Computed values

Crystal & System & Method & Remark & Estimated outward translational kinetic energy of emitted MoCl far from the surface, given a recoil of 8.187 eV [eV] & Estimated outward translational kinetic energy of emitted MoCl far from the surface, given a recoil of 10.84 eV [eV] \\
\hline
initially bare Mo(100), then modified (added Cl: 5.1 per nm²) & recoil ejection of MoCl from the surface, kick along the outward normal to the group MoCl as a whole with ligands that it shared with its neighbours, which has 9 Mo-Mo and 1 Cl-Mo bonds to the surface and whose Mo lies 2.12 Å below the highest atom, 0.79 nm² cell at 0 K & r²SCAN molecular dynamics & not checked against measurements & 0.22 & 3.04 \\